DFT results

optB88-vdW//rev-vdW-DF2 predicts that D022 tantalum trialuminide (remark: not checked against measurements) has a formation free energy at 200 °C including harmonic vibrational contributions of -0.283 eV atom⁻¹, a formation free energy at 300 °C including harmonic vibrational contributions of -0.275 eV atom⁻¹ and a formation free energy at 400 °C including harmonic vibrational contributions of -0.268 eV atom⁻¹.
r²SCAN+rVV10//rev-vdW-DF2 predicts that high-temperature trivanadium pentoxide (C2/c) (remark: not checked against measurements; open d shells are described poorly without a U) has a free energy of formation at 200 °C from solid vanadium and O2 gas at 1 bar, with harmonic phonons of -2.438 eV atom⁻¹, a free energy of formation at 300 °C from solid vanadium and O2 gas at 1 bar, with harmonic phonons of -2.379 eV atom⁻¹ and a free energy of formation at 400 °C from solid vanadium and O2 gas at 1 bar, with harmonic phonons of -2.321 eV atom⁻¹.
optB88-vdW//rev-vdW-DF2 predicts that FeB-type hafnium monosilicide (Pnma) (remark: not checked against measurements) has a formation free energy at 200 °C including harmonic vibrational contributions of -0.705 eV atom⁻¹, a formation free energy at 300 °C including harmonic vibrational contributions of -0.701 eV atom⁻¹ and a formation free energy at 400 °C including harmonic vibrational contributions of -0.697 eV atom⁻¹.
r²SCAN+rVV10//rev-vdW-DF2 gives ZrCl3 (P63/mcm) (remark: not checked against measurements; has imaginary modes; open d shells are described poorly without a U) a free energy of formation at 200 °C from solid zirconium and Cl2 gas at 1 bar, with harmonic phonons of -1.813 eV atom⁻¹, a free energy of formation at 300 °C from solid zirconium and Cl2 gas at 1 bar, with harmonic phonons of -1.756 eV atom⁻¹ and a free energy of formation at 400 °C from solid zirconium and Cl2 gas at 1 bar, with harmonic phonons of -1.699 eV atom⁻¹.
RPBE//rev-vdW-DF2 predicts that orthorhombic tungsten hexafluoride (remark: not checked against measurements; has imaginary modes) has a free energy of formation at 200 °C from solid tungsten and F2 gas at 1 bar, with harmonic phonons of -2.318 eV atom⁻¹, a free energy of formation at 300 °C from solid tungsten and F2 gas at 1 bar, with harmonic phonons of -2.256 eV atom⁻¹ and a free energy of formation at 400 °C from solid tungsten and F2 gas at 1 bar, with harmonic phonons of -2.196 eV atom⁻¹.
RPBE//rev-vdW-DF2 predicts that zirconium monobromide (R-3m) (remark: not checked against measurements; its phonons are doubtful) has a free energy of formation at 200 °C from solid zirconium and Br2 gas at 1 bar, with harmonic phonons of -0.730 eV atom⁻¹, a free energy of formation at 300 °C from solid zirconium and Br2 gas at 1 bar, with harmonic phonons of -0.686 eV atom⁻¹ and a free energy of formation at 400 °C from solid zirconium and Br2 gas at 1 bar, with harmonic phonons of -0.641 eV atom⁻¹.
optB88-vdW//rev-vdW-DF2 gives molybdenum tetrachloride (P-31m) (remark: not checked against measurements; has imaginary modes; open d shells are described poorly without a U) a free energy of formation at 200 °C from solid molybdenum and Cl2 gas at 1 bar, with harmonic phonons of -0.746 eV atom⁻¹, a free energy of formation at 300 °C from solid molybdenum and Cl2 gas at 1 bar, with harmonic phonons of -0.682 eV atom⁻¹ and a free energy of formation at 400 °C from solid molybdenum and Cl2 gas at 1 bar, with harmonic phonons of -0.619 eV atom⁻¹.
RPBE//rev-vdW-DF2 predicts that PdF3 (R-3c) (remark: not checked against measurements; counts from a falsely ferromagnetic state of an element; open d shells are described poorly without a U) has a free energy of formation at 200 °C from solid palladium and F2 gas at 1 bar, with harmonic phonons of -0.861 eV atom⁻¹, a free energy of formation at 300 °C from solid palladium and F2 gas at 1 bar, with harmonic phonons of -0.803 eV atom⁻¹ and a free energy of formation at 400 °C from solid palladium and F2 gas at 1 bar, with harmonic phonons of -0.745 eV atom⁻¹.
rev-vdW-DF2 predicts that Pd5Al (Pnma) (remark: not checked against measurements; counts from a falsely ferromagnetic state of an element) has a formation free energy at 200 °C including harmonic vibrational contributions of -0.458 eV atom⁻¹, a formation free energy at 300 °C including harmonic vibrational contributions of -0.458 eV atom⁻¹ and a formation free energy at 400 °C including harmonic vibrational contributions of -0.457 eV atom⁻¹.
r²SCAN+rVV10//rev-vdW-DF2 gives MoOF4 (P21/c) (remark: not checked against measurements; has imaginary modes) a harmonic free energy of formation at 200 °C from solid Mo and O2 gas at 1 bar and F2 gas at 1 bar of -2.309 eV atom⁻¹, a harmonic free energy of formation at 300 °C from solid Mo and O2 gas at 1 bar and F2 gas at 1 bar of -2.246 eV atom⁻¹ and a harmonic free energy of formation at 400 °C from solid Mo and O2 gas at 1 bar and F2 gas at 1 bar of -2.184 eV atom⁻¹.
optB88-vdW//rev-vdW-DF2 predicts that Ta3P (P42/nbc) (remark: not checked against measurements) has a harmonic Gibbs free energy of formation at 200 °C from solid Ta and black phosphorus of -0.536 eV atom⁻¹, a harmonic Gibbs free energy of formation at 300 °C from solid Ta and black phosphorus of -0.531 eV atom⁻¹ and a harmonic Gibbs free energy of formation at 400 °C from solid Ta and black phosphorus of -0.526 eV atom⁻¹.
RPBE//rev-vdW-DF2 predicts that IrBr3 (C2/m) (remark: not checked against measurements; has imaginary modes) has a free energy of formation at 200 °C from solid iridium and Br2 gas at 1 bar, with harmonic phonons of 0.076 eV atom⁻¹, a free energy of formation at 300 °C from solid iridium and Br2 gas at 1 bar, with harmonic phonons of 0.139 eV atom⁻¹ and a free energy of formation at 400 °C from solid iridium and Br2 gas at 1 bar, with harmonic phonons of 0.201 eV atom⁻¹.
RPBE//rev-vdW-DF2 predicts that dihafnium silicide (I4/mcm) (remark: not checked against measurements) has a formation free energy at 200 °C including harmonic vibrational contributions of -0.702 eV atom⁻¹, a formation free energy at 300 °C including harmonic vibrational contributions of -0.698 eV atom⁻¹ and a formation free energy at 400 °C including harmonic vibrational contributions of -0.694 eV atom⁻¹.
RPBE//rev-vdW-DF2 predicts that rutile nickel fluoride (remark: not checked against measurements; open d shells are described poorly without a U) has a free energy of formation at 200 °C from solid nickel and F2 gas at 1 bar, with harmonic phonons of -1.372 eV atom⁻¹, a free energy of formation at 300 °C from solid nickel and F2 gas at 1 bar, with harmonic phonons of -1.318 eV atom⁻¹ and a free energy of formation at 400 °C from solid nickel and F2 gas at 1 bar, with harmonic phonons of -1.265 eV atom⁻¹.
optB88-vdW//rev-vdW-DF2 predicts that nickel trifluoride (R-3) (remark: not checked against measurements; open d shells are described poorly without a U) has a free energy of formation at 200 °C from solid nickel and F2 gas at 1 bar, with harmonic phonons of -1.439 eV atom⁻¹, a free energy of formation at 300 °C from solid nickel and F2 gas at 1 bar, with harmonic phonons of -1.377 eV atom⁻¹ and a free energy of formation at 400 °C from solid nickel and F2 gas at 1 bar, with harmonic phonons of -1.315 eV atom⁻¹.
r²SCAN+rVV10//rev-vdW-DF2 predicts that C40 vanadium disilicide (P6222) (remark: not checked against measurements) has a formation free energy at 200 °C including harmonic vibrational contributions of -0.469 eV atom⁻¹, a formation free energy at 300 °C including harmonic vibrational contributions of -0.464 eV atom⁻¹ and a formation free energy at 400 °C including harmonic vibrational contributions of -0.460 eV atom⁻¹.
optB88-vdW//rev-vdW-DF2 predicts that Cu2Al3 (P-3m1) (remark: not checked against measurements) has a formation free energy at 200 °C including harmonic vibrational contributions of -0.177 eV atom⁻¹, a formation free energy at 300 °C including harmonic vibrational contributions of -0.177 eV atom⁻¹ and a formation free energy at 400 °C including harmonic vibrational contributions of -0.176 eV atom⁻¹.
r²SCAN+rVV10//rev-vdW-DF2 predicts that AlH3 (R-3c) (remark: not checked against measurements) has a free energy of formation at 200 °C from solid aluminum and H2 gas at 1 bar, with harmonic phonons of 0.186 eV atom⁻¹, a free energy of formation at 300 °C from solid aluminum and H2 gas at 1 bar, with harmonic phonons of 0.239 eV atom⁻¹ and a free energy of formation at 400 °C from solid aluminum and H2 gas at 1 bar, with harmonic phonons of 0.291 eV atom⁻¹.
rev-vdW-DF2 gives nickel oxide (R-3m) (remark: not checked against measurements; open d shells are described poorly without a U) a free energy of formation at 200 °C from solid nickel and O2 gas at 1 bar, with harmonic phonons of -0.534 eV atom⁻¹, a free energy of formation at 300 °C from solid nickel and O2 gas at 1 bar, with harmonic phonons of -0.491 eV atom⁻¹ and a free energy of formation at 400 °C from solid nickel and O2 gas at 1 bar, with harmonic phonons of -0.448 eV atom⁻¹.
rev-vdW-DF2 predicts that Zr5Al3 (I4/mcm) (remark: not checked against measurements) has a formation free energy at 200 °C including harmonic vibrational contributions of -0.362 eV atom⁻¹, a formation free energy at 300 °C including harmonic vibrational contributions of -0.359 eV atom⁻¹ and a formation free energy at 400 °C including harmonic vibrational contributions of -0.356 eV atom⁻¹.
r²SCAN+rVV10//rev-vdW-DF2 predicts that hexagonal ditantalum nitride (P-31m) (remark: not checked against measurements) has a free energy of formation at 200 °C from solid tantalum and N2 gas at 1 bar, with harmonic phonons of -0.911 eV atom⁻¹, a free energy of formation at 300 °C from solid tantalum and N2 gas at 1 bar, with harmonic phonons of -0.875 eV atom⁻¹ and a free energy of formation at 400 °C from solid tantalum and N2 gas at 1 bar, with harmonic phonons of -0.840 eV atom⁻¹.
RPBE//rev-vdW-DF2 predicts that Hf3P2 (Pnma) (remark: not checked against measurements) has a harmonic Gibbs free energy of formation at 200 °C from solid Hf and black phosphorus of -1.106 eV atom⁻¹, a harmonic Gibbs free energy of formation at 300 °C from solid Hf and black phosphorus of -1.101 eV atom⁻¹ and a harmonic Gibbs free energy of formation at 400 °C from solid Hf and black phosphorus of -1.096 eV atom⁻¹.
rev-vdW-DF2 gives Ni5Al3 (Cmmm) (remark: not checked against measurements) a formation free energy at 200 °C including harmonic vibrational contributions of -0.559 eV atom⁻¹, a formation free energy at 300 °C including harmonic vibrational contributions of -0.557 eV atom⁻¹ and a formation free energy at 400 °C including harmonic vibrational contributions of -0.555 eV atom⁻¹.
r²SCAN+rVV10//rev-vdW-DF2 predicts that cubic nickel diphosphide (remark: not checked against measurements) has a harmonic Gibbs free energy of formation at 200 °C from solid Ni and black phosphorus of -0.420 eV atom⁻¹, a harmonic Gibbs free energy of formation at 300 °C from solid Ni and black phosphorus of -0.414 eV atom⁻¹ and a harmonic Gibbs free energy of formation at 400 °C from solid Ni and black phosphorus of -0.409 eV atom⁻¹.